Within r2SCAN on HSE06 geometries, the Bi–vacancy pair in diamond cubic elemental silicon (#227) (charge 0, spin 1/2, about Cs symmetry, nucleus: Bi with 3 Si at 2.71 Å, part of the defect, 3.35 Å from the atom with the most spin) (remark: the ground state is unsure; may be spin-contaminated; the isotropic part lacks core polarization) is found to have an isotropic ²⁰⁹Bi hyperfine coupling a of 1842 MHz and an axial ²⁰⁹Bi hyperfine coupling b (A∥ = a + 2b) of 75.9 MHz.